With r2SCAN+rVV10, we obtain for MgNiFe2O6 (R-3) a magnetic moment of 0.00 μ_B/atom.
With HSE06+D3, we obtain for Pb2BiO4Cl (P4mm) a magnetic moment of 0.00 μ_B/atom.
Calculations on PdBe2 (Pnma) with r²SCAN yield a magnetic moment of 0.00 μ_B/atom.
With r²SCAN, we obtain for Ag2O2(CO3) (Imm2) a magnetic moment of 0.00 μ_B/atom.
Calculations on Au4Al (I4/m) with PBE yield a magnetic moment of 0.00 μ_B/atom.
Calculations on ScSn2NbO6 (R3m) with r2SCAN+rVV10 yield a magnetic moment of 0.00 μ_B/atom.
With r²SCAN, we obtain for Cs6Cr5S8 (Cm) a magnetic moment of 0.00 μ_B/atom.
Calculations on KPb2BiO6 (C2/m) with r2SCAN+rVV10 yield a magnetic moment of 0.00 μ_B/atom.
With r2SCAN+rVV10, we obtain for LaAgSeI2 (R-3m) a magnetic moment of 0.00 μ_B/atom.
With r2SCAN+U, we obtain for MnO2 (C2/m) a magnetic moment of 0.60 μ_B/atom.
Calculations on KBaMg3As3 (Pmmn) with r2SCAN+rVV10 yield a magnetic moment of 0.00 μ_B/atom.
With r²SCAN, we obtain for Ba2Pb(BO3)2 (C2/m) a magnetic moment of 0.00 μ_B/atom.
With r²SCAN, we obtain for Mg2V3N5 (P-1) a magnetic moment of 0.00 μ_B/atom.
With PBEsol, we obtain for ZrTiAs (Pnma) a magnetic moment of 0.00 μ_B/atom.
Calculations on AgHS (P213) with r²SCAN yield a magnetic moment of 0.00 μ_B/atom.
With PBE, we obtain for AgCuF8 (C2/m) a magnetic moment of 0.00 μ_B/atom.
With HSEsol, we obtain for Sr2SiSe4 (P21) a magnetic moment of 0.00 μ_B/atom.
With r2SCAN+rVV10, we obtain for Ca4P2Te (R-3m) a magnetic moment of 0.00 μ_B/atom.
With PBE, we obtain for TiNi2ZnSb2 (I-42d) a magnetic moment of 0.00 μ_B/atom.
With HSE06, we obtain for TlAgTe2 (I-42d) a magnetic moment of 0.00 μ_B/atom.
Calculations on TlNiCl3 (P63/mmc) with r²SCAN yield a magnetic moment of 0.00 μ_B/atom.
With PBE, we obtain for LaPdTe (P63/mmc) a magnetic moment of 0.00 μ_B/atom.
Calculations on CeMoC2 (Pnma) with r²SCAN yield a magnetic moment of 0.00 μ_B/atom.
Calculations on Tl2AgCuS2 (P2/m) with optB86b-vdW yield a magnetic moment of 0.00 μ_B/atom.
With r2SCAN+rVV10, we obtain for Gd8Fe8Br3 (P3m1) (remark: the magnetic order is undecided) a magnetic moment of 0.00 μ_B/atom.
With r2SCANh, we obtain for BaHgO2 (Pnnm) a magnetic moment of 0.00 μ_B/atom.
Calculations on KPt3B2 (P6/mmm) with r²SCAN yield a magnetic moment of 0.00 μ_B/atom.
With PBE, we obtain for SrAgAl2Si (I4mm) a magnetic moment of 0.00 μ_B/atom.
Calculations on Na2RuVO6 (P1) with r²SCAN yield a magnetic moment of 0.00 μ_B/atom.
With r²SCAN, we obtain for Pt2GeSi (Pmn21) a magnetic moment of 0.00 μ_B/atom.
With r2SCAN+rVV10, we obtain for KPt2AlO6 (C2/m) a magnetic moment of 0.00 μ_B/atom.
Calculations on K2NaInAs2 (Ibam) with HSEsol yield a magnetic moment of 0.00 μ_B/atom.